Simulation summary

With r2SCAN-D4//ωB97X-D3(BJ), we obtain for the gas-phase dissociative electron attachment e⁻ + Hf(EtCp) → Hf + EtCp⁻ (remark: not checked against measurements; an atom's spin-orbit lowering may be too small) a thermochemical threshold energy at 0 K of 2.63 eV.
With r2SCAN on r2SCAN+rVV10 geometries, we obtain for an unsupported 6-cation-layer (001) slab cleaved from ferroelectric o-Hf0.5Zr0.5O2 (Pca21) ([001] polar axis, layer-by-layer Hf/Zr ordering, H2O adsorption on both faces (2 per face per 26 Å²), faces assigned by as-cut polarity) (remark: not checked against measurements; the film left that phase as it relaxed, and what it became depends on the search) an excess energy per surface area (mean of both faces, relative to the crystal and free H2O at 0 K) of -0.160 J/m² and an energy relative to the bulk monoclinic (P21/c) phase and free H2O at 0 K of 11.3 meV per cation.
Calculations on N on O's site in amorphous In-Ga-Zn oxide (In:Ga:Zn = 2:3:1) (at an O site originally bonded to Ga at 1.88 Å, Ga at 2.02 Å, Zn at 2.12 Å, In at 2.22 Å) with HSE (remark: a learned potential made the glass; not checked against measurements, and a related check on crystals missed; one site in one model) yield a reaction energy of filling the O vacancy (negative if favourable) (from ½N2, charge 0 when empty and -1 when filled, Fermi level at the conduction band minimum) of -0.56 eV and a reaction energy of filling the O vacancy (negative if favourable) (from ½N2, charge +2 when empty and -1 when filled, Fermi level at the conduction band minimum) of -0.11 eV.
Calculations on the gas-phase reaction SiCl2(OiPr)2 → SiCl(OiPr)2 + Cl with a collision-limit estimate on ωB97M(2)//PBE0-D3(BJ) (remark: not checked against measurements) yield a log10 of an upper bound on the high-pressure rate constant in s⁻¹ (200 °C) of -35.7, a log10 of an upper bound on the high-pressure rate constant in s⁻¹ (300 °C) of -26.4 and a log10 of an upper bound on the high-pressure rate constant in s⁻¹ (400 °C) of -19.8.
Calculations on 1/3[-12-10](10-10) slip in hexagonal ZnO (zinc(II) oxide) (P6_3mc, No. 186) (cut between planes with d = 1.87 Å, hole carrier density 10×10²⁰ cm⁻³) with HSE06 on r2SCAN geometries (remark: not checked against measurements; the cell has little or no gap) yield a unstable stacking fault energy (relaxed only along the normal) of 1209 mJ/m².
With HSE, we obtain for Cl_N in monoclinic ordered Sc0.125Al0.875N (Cm, No. 8) (ordered-alloy cell, site 2a, Al coordination number 4, mean interatomic distance to these Al atoms 1.94 Å) (remark: not converged with the cell's size; the host's gap may be too narrow) a transition level above valence band (0/-1) of 5.23 eV and a transition level below conduction band (0/-1) of 0.15 eV.
With PBEsol ΔSCF on HSE06 geometries, we obtain for a Si atom (bonded to 4 O at 1.60 to 1.64 Å; 4.0 Å into the amorphous SiO2 from the interface) in a stack of SiO2 on 4H-SiC(1-100) (remark: atoms' shifts narrowly missed their lab check; one small model of the interface; the frozen core made Si's shifts 12% too large in test molecules; includes this model's interface dipole) a core-level Si 2p binding-energy shift (relative to the mean line inside the 4H-SiC) of 2.52 eV, an initial-state part of the Si 2p shift (relative to the mean line inside the 4H-SiC) of 1.01 eV and a final-state (screening) part of the Si 2p shift (relative to the mean line inside the 4H-SiC) of 1.51 eV.
Calculations on orthorhombic ZrO2 (Pca21, No. 29) with 12.5% of its cations replaced by Y, one (001) cation plane being filled before the adjacent one is started, and 3.12% of its O sites left vacant to balance the charge (supercell of Zr28Y4O62, σij = 0 for all components) with GGA-PBEsol (remark: the polar phase is strongly distorted) yield a lattice constant a of 5.218 Å, a lattice constant b of 5.102 Å and a lattice constant c of 5.129 Å.